First-principles data

CCSD(T)//ωB97X-D3(BJ) gives e + LaOF → F + LaO+ + 2e (dissociative ionization, gas phase) (remark: not checked against measurements) a thermochemical threshold at 0 K of 11.28 eV.
CCSD(T)//ωB97X-D3(BJ) predicts that dissociative electron ionisation of an isolated SiCl(SH) molecule giving neutral Si(SH), Cl⁺ and 2 outgoing electrons (remark: not checked against measurements) has a thermochemical threshold at 0 K of 17.20 eV.
r2SCAN-D4//ωB97X-D3(BJ) gives AlHCl⁻ formation by electron attachment to gas-phase AlHCl2 with loss of a neutral chlorine atom (remark: not checked against measurements) a thermochemical threshold at 0 K of 3.58 eV.
r2SCAN-D4//ωB97X-D3(BJ) predicts that dissociative electron attachment to gas-phase AlH(CF3) forming CF3⁻ and AlH (remark: not checked against measurements) has a thermochemical threshold at 0 K of 0.49 eV.
r2SCAN-D4//ωB97X-D3(BJ) gives the gas-phase dissociative ionization e⁻ + GeH3(SMe) → GeH3 + SMe⁺ + 2 e⁻ (remark: not checked against measurements) a thermochemical threshold at 0 K of 12.09 eV.
CCSD(T)//ωB97X-D3(BJ) gives e + SbH2(NCO) → H + SbH(NCO)+ + 2e (dissociative ionization, gas phase) (remark: not checked against measurements) a thermochemical threshold at 0 K of 10.94 eV.
CCSD(T)//ωB97X-D3(BJ) predicts that the gas-phase dissociative ionization e⁻ + AlH3(OMe2) → AlH3⁺ + Me2O + 2 e⁻ (remark: not checked against measurements) has a thermochemical threshold at 0 K of 11.46 eV.
CCSD(T)//ωB97X-D3(BJ) gives the gas-phase dissociative ionization e⁻ + ZnCl(OSiH3) → Zn(OSiH3)⁺ + Cl + 2 e⁻ (remark: not checked against measurements) a thermochemical threshold at 0 K of 13.21 eV.